{"compound": "third intermediate in the aqueous cleavage of the Si-O bond of SiF3-OSi(OH)2F (a cluster model of SiO2) by HF2⁻", "system": "3 further explicit waters, etchant at 1 mol/L, associative path; at this point: adduct", "method": "ωB97M-V/SMD//B3LYP-D4", "WBI(Si–O_leaving)": 0.36, "intrinsic atomic orbital partial charge on the central silicon atom [e]": 2.01, "leaving-oxygen IAO charge [e]": -0.87}
{"compound": "1st intermediate of Si-O cleavage by aq. HF₂⁻ (SiF₃-OSi(OSiH₃)₃, cluster model for SiO₂)", "system": "3 further explicit waters, etchant at 1 mol/L, associative path; at this point: adduct", "method": "ωB97M-V/SMD//B3LYP-D4", "WBI(Si–O_leaving)": 0.67, "intrinsic atomic orbital partial charge on the central silicon atom [e]": 2.05, "leaving-oxygen IAO charge [e]": -1.01}
{"compound": "first transition state in the aqueous cleavage of the Si-O bond of SiH2(OSiH3)-OSiH3 (a cluster model of hydrogen silsesquioxane) by HF with H3O⁺", "system": "3 further explicit waters, etchant at 1 mol/L, its parts already together, associative path; at this point: Si-F forms and 2 H transfers", "method": "ωB97M-V/SMD//B3LYP-D4", "WBI(Si–O_leaving)": 0.57, "intrinsic atomic orbital partial charge on the central silicon atom [e]": 1.34, "leaving-oxygen IAO charge [e]": -1.00, "Wiberg bond order (WBO) of the forming silicon–fluorine bond": 0.24}
{"compound": "the intermediate in the aqueous cleavage of the Si-O bond of SiF-O at a corner of the cage Si4O6, whose other corners bear H (a cluster model of SiO2) by HF with H3O⁺", "system": "3 further explicit waters, etchant at 1 mol/L, its parts already together, associative path; at this point: adduct", "method": "ωB97M-V/SMD//B3LYP-D4", "WBI(Si–O_leaving)": 0.48, "intrinsic atomic orbital partial charge on the central silicon atom [e]": 1.96, "leaving-oxygen IAO charge [e]": -0.98}
{"compound": "fourth transition state in the aqueous cleavage of the Si-O bond of Si(OSiH3)(OH)2-OSiH3 (a cluster model of SiO2) by water", "system": "3 further explicit waters, in pure water, associative path; at this point: Si-O breaks", "method": "ωB97M-V/SMD//B3LYP-D4", "WBI(Si–O_leaving)": 0.20, "intrinsic atomic orbital partial charge on the central silicon atom [e]": 1.91, "leaving-oxygen IAO charge [e]": -0.87}
{"compound": "first intermediate in the aqueous cleavage of the Si-O bond of SiF2-O in the ring SiF2O(SiH2O)2 (a cluster model of strained SiO2) by HF with H3O⁺", "system": "3 further explicit waters, etchant at 1 mol/L, its parts already together, associative path; at this point: adduct", "method": "ωB97M-V/SMD//B3LYP-D4", "WBI(Si–O_leaving)": 0.53, "intrinsic atomic orbital partial charge on the central silicon atom [e]": 2.00, "leaving-oxygen IAO charge [e]": -0.99}
{"compound": "third intermediate in the aqueous cleavage of the Si-O bond of Si(NHSiH3)2(OH)-OSiH3 (a cluster model of silicon oxynitride) by HF with H3O⁺", "system": "3 further explicit waters, etchant at 1 mol/L, its parts already together, associative path; at this point: adduct", "method": "ωB97M-V/SMD//B3LYP-D4", "WBI(Si–O_leaving)": 0.60, "intrinsic atomic orbital partial charge on the central silicon atom [e]": 1.83, "leaving-oxygen IAO charge [e]": -1.03, "Si–F Wiberg index for the newly created bond": 0.51}
{"compound": "the first transition state in the aqueous cleavage of the Si-O bond of Si(OH)3-OGa(OH)2(H2O) (a cluster model of a silicate of Ga) by OH⁻", "system": "3 further explicit waters, etchant at 1 mol/L, associative path; at this point: Si-O forms and 2 H transfers", "method": "ωB97M-V/SMD//B3LYP-D4", "WBI(Si–O_leaving)": 0.67, "intrinsic atomic orbital partial charge on the central silicon atom [e]": 1.85, "leaving-oxygen IAO charge [e]": -0.98, "Wiberg bond order (WBO) of the forming silicon–oxygen bond": 0.47}
{"compound": "third intermediate in the aqueous cleavage of the Si-O bond of SiF-O at a corner of the cage Si4O6, whose other corners bear H (a cluster model of SiO2) by H3PO4", "system": "3 further explicit waters, etchant at 1 mol/L, associative path; at this point: adduct", "method": "ωB97M-V/SMD//B3LYP-D4", "WBI(Si–O_leaving)": 0.40, "intrinsic atomic orbital partial charge on the central silicon atom [e]": 1.87, "leaving-oxygen IAO charge [e]": -0.85}
{"compound": "second intermediate in the aqueous cleavage of the Si-O bond of SiF3-OSi(OH)3 (a cluster model of SiO2) by HF with acetic acid", "system": "3 further explicit waters, etchant at 1 mol/L, its parts already together, associative path; at this point: adduct", "method": "ωB97M-V/SMD//B3LYP-D4", "WBI(Si–O_leaving)": 0.57, "intrinsic atomic orbital partial charge on the central silicon atom [e]": 1.98, "leaving-oxygen IAO charge [e]": -1.04}
{"compound": "first reaction intermediate formed when H₃PO₄ breaks the Si-O bond of Si(OH)₂F-OSi(OH)₃ (a model cluster for SiO₂) in water", "system": "3 further explicit waters, etchant at 1 mol/L, associative path; at this point: adduct", "method": "ωB97M-V/SMD//B3LYP-D4", "WBI(Si–O_leaving)": 0.66, "intrinsic atomic orbital partial charge on the central silicon atom [e]": 1.93, "leaving-oxygen IAO charge [e]": -1.02}
{"compound": "the intermediate in the aqueous cleavage of the Si-O bond of Si(CH3)(OCH3)(CH2OC(O)(C(CH3)(=CH2)))-OCH3 by acid hydrolysis with H3O⁺", "system": "3 further explicit waters, etchant at 1 mol/L, associative path; at this point: adduct", "method": "ωB97M-V/SMD//B3LYP-D4", "WBI(Si–O_leaving)": 0.41, "intrinsic atomic orbital partial charge on the central silicon atom [e]": 1.62, "leaving-oxygen IAO charge [e]": -0.57}
{"compound": "intermediate formed during Si–O scission of Si(OH)₃-OSi(OH)₃ (SiO₂ model cluster) by HF₂⁻ in water", "system": "4 further explicit waters, etchant at 1 mol/L, associative path; at this point: adduct", "method": "ωB97M-V/SMD//B3LYP-D4", "WBI(Si–O_leaving)": 0.67, "intrinsic atomic orbital partial charge on the central silicon atom [e]": 1.91, "leaving-oxygen IAO charge [e]": -1.03, "Si–F Wiberg index for the newly created bond": 0.46}
{"compound": "fourth transition state in the aqueous cleavage of the Si-O bond of Si(OH)3-OB(OH)3⁻ (a cluster model of borosilicate glass) by HF with H3O⁺", "system": "3 further explicit waters, etchant at 1 mol/L, its parts already together, associative path; at this point: H transfer", "method": "ωB97M-V/SMD//B3LYP-D4", "WBI(Si–O_leaving)": 0.41, "intrinsic atomic orbital partial charge on the central silicon atom [e]": 1.94, "leaving-oxygen IAO charge [e]": -0.73}
{"compound": "intermediate IM2 in the Si-O bond-breaking reaction of HF₂⁻(aq) with the SiO₂ model cluster Si(OH)F₂-OSi(OH)₃", "system": "3 further explicit waters, etchant at 1 mol/L, associative path; at this point: adduct", "method": "ωB97M-V/SMD//B3LYP-D4", "WBI(Si–O_leaving)": 0.54, "intrinsic atomic orbital partial charge on the central silicon atom [e]": 1.95, "leaving-oxygen IAO charge [e]": -1.05}
{"compound": "second transition state for Si–O bond cleavage in Si(OSiH₃)(OH)₂-OSiH₃ (SiO₂ cluster model) by HF in aqueous solution", "system": "6 further explicit waters, etchant at 1 mol/L, associative path; at this point: 2 H transfers", "method": "ωB97M-V/SMD//B3LYP-D4", "WBI(Si–O_leaving)": 0.43, "intrinsic atomic orbital partial charge on the central silicon atom [e]": 1.91, "leaving-oxygen IAO charge [e]": -0.92}
{"compound": "second transition state in the aqueous cleavage of the Si-O bond of Si(CH2SiH3)(OH)2-OSiH3 (a cluster model of a low-k film or a silane's monolayer) by HF2⁻", "system": "3 further explicit waters, etchant at 1 mol/L, associative path; at this point: 3 H transfers", "method": "ωB97M-V/SMD//B3LYP-D4", "WBI(Si–O_leaving)": 0.68, "intrinsic atomic orbital partial charge on the central silicon atom [e]": 1.81, "leaving-oxygen IAO charge [e]": -1.01}
{"compound": "the first transition state in the aqueous cleavage of the Si-O bond of SiF3-OSi(OH)3 (a cluster model of SiO2) by H2F3⁻", "system": "3 further explicit waters, etchant at 1 mol/L, associative path; at this point: Si-F forms", "method": "ωB97M-V/SMD//B3LYP-D4", "WBI(Si–O_leaving)": 0.78, "intrinsic atomic orbital partial charge on the central silicon atom [e]": 2.12, "leaving-oxygen IAO charge [e]": -1.02, "Wiberg bond order (WBO) of the forming silicon–fluorine bond": 0.10}
{"compound": "first transition state in the aqueous cleavage of the Si-O bond of Si(OH)3-OSO2OH (a cluster model of SiO2 in sulfuric acid) by H3PO4", "system": "3 further explicit waters, etchant at 1 mol/L, associative path; at this point: Si-O forms", "method": "ωB97M-V/SMD//B3LYP-D4", "WBI(Si–O_leaving)": 0.61, "intrinsic atomic orbital partial charge on the central silicon atom [e]": 1.90, "leaving-oxygen IAO charge [e]": -0.95, "Wiberg bond order (WBO) of the forming silicon–oxygen bond": 0.30}
{"compound": "third transition state in the aqueous cleavage of the Si-O bond of Si(OSiH3)2(NH2)-OSiH3 (a cluster model of silicon oxynitride) by H3PO4", "system": "3 further explicit waters, etchant at 1 mol/L, associative path; at this point: 3 H transfers", "method": "ωB97M-V/SMD//B3LYP-D4", "WBI(Si–O_leaving)": 0.59, "intrinsic atomic orbital partial charge on the central silicon atom [e]": 1.79, "leaving-oxygen IAO charge [e]": -1.02}
{"compound": "second transition state in the aqueous cleavage of the Si-O bond of SiH(OSiH3)2-OSiH3 (a cluster model of hydrogen silsesquioxane) by H3PO4", "system": "3 further explicit waters, etchant at 1 mol/L, associative path; at this point: Si-O breaks and H transfer", "method": "ωB97M-V/SMD//B3LYP-D4", "WBI(Si–O_leaving)": 0.42, "intrinsic atomic orbital partial charge on the central silicon atom [e]": 1.61, "leaving-oxygen IAO charge [e]": -0.92}
{"compound": "second transition state for Si–O bond cleavage in Si(OH)₂F-OSiH₃ (SiO₂ cluster model) by H₂SO₄ in aqueous solution", "system": "3 further explicit waters, etchant at 1 mol/L, its parts already together, associative path; at this point: H transfer", "method": "ωB97M-V/SMD//B3LYP-D4", "WBI(Si–O_leaving)": 0.46, "intrinsic atomic orbital partial charge on the central silicon atom [e]": 1.93, "leaving-oxygen IAO charge [e]": -0.93}
{"compound": "first intermediate in the aqueous cleavage of the Si-O bond of Si(OH)F2-OH by HF2⁻", "system": "3 further explicit waters, etchant at 1 mol/L, associative path; at this point: adduct", "method": "ωB97M-V/SMD//B3LYP-D4", "WBI(Si–O_leaving)": 0.67, "intrinsic atomic orbital partial charge on the central silicon atom [e]": 2.00, "leaving-oxygen IAO charge [e]": -0.89}
{"compound": "the second transition state in the aqueous cleavage of the Si-O bond of Si(OH)3-OGa(OH)2(H2O) (a cluster model of a silicate of Ga) by HF", "system": "3 further explicit waters, etchant at 1 mol/L, associative path; at this point: 2 H transfers", "method": "ωB97M-V/SMD//B3LYP-D4", "WBI(Si–O_leaving)": 0.56, "intrinsic atomic orbital partial charge on the central silicon atom [e]": 1.91, "leaving-oxygen IAO charge [e]": -0.99}